First-principles data

1. ordered GaAs0.875P0.125 (F-43m, cubic), neutral V_As, 4a site (0, 0, 0), As-rich conditions: r²SCAN energy of formation with atoms fixed at their unrelaxed positions 4.21 eV, change in total magnetization 0.9 μB